Computed values

CdCaF4 (space group P4/mmm), biaxially strained by +1.6% in the (100) plane by GGA-PBE => c lattice constant 5.582 Å, density 4.502 g cm⁻³, mean distance to the closest neighbouring atom 2.371 Å, distance from fluorine to the closest atom in its first coordination shell 2.371 Å, maximum distance from F to its first-shell neighbors 2.414 Å, (100) out-of-plane strain -1.597 %
Al2Co2O5 (space group P63/mmc) by PBE+U => maximum local spin moment 2.680 μ_B